{"formula": "monoclinic InAl6", "sg": "C2/m", "xc": "PET-OMAD-S (machine-learned potential)", "formation energy [eV per atom]": 0.1}